Simulation summary

amorphous SiO2, one CH4 molecule, at one cell's bottleneck, in a ring of 8 Si and 8 O atoms, centred 2.02 Å from the nearest atom of the undisturbed glass, closest contact H to O 2.14 Å by r2SCAN on r2SCAN+rVV10 geometries (remark: not checked against measurements; a learned potential made the glass) => gas permeation barrier, taken as the maximum insertion energy along the easiest path through the glass with respect to the free gas 1.71 eV, diffusion activation energy E_D (maximum along the most favourable pathway through the glass, measured from the most stable site) 1.79 eV